First-principles data

We ran B1WC on hexagonal GeSb₄Te₇ (+6.75% [112̄0]/[11̄00] shear strain) (remark: doubtful) and found that its theoretical E_gap is 0.45 eV. Experimentally, GeSb4Te7 (amorphous) has an optical gap of 0.5 eV (film, optical transmission). We ran r2SCAN meta-GGA on La₃CuZrS₇ [P6₃] and found that its volume per atom is 24.1 Å3/atom.